At the r²SCAN+U level, Mn2O9RuSr3 (No. 164) shows a Mn atomic magnetic moment μ(Mn) of 3.03 Bohr magnetons and a Ru atomic magnetic moment μ(Ru) of -1.42 Bohr magnetons.
According to r²SCAN+U, Ca2CeMoO6 (No. 14) has a Ce atomic magnetic moment μ(Ce) of 0.12 Bohr magnetons and a Mo atomic magnetic moment μ(Mo) of 1.09 Bohr magnetons.
According to r²SCAN, Y8NiAg2 (Cm) has a Ni atomic magnetic moment μ(Ni) of 0.06 Bohr magnetons.
According to r²SCAN, Al2Mn2Rh2TaTi (No. 115) has a Ti atomic magnetic moment μ(Ti) of -0.06 Bohr magnetons.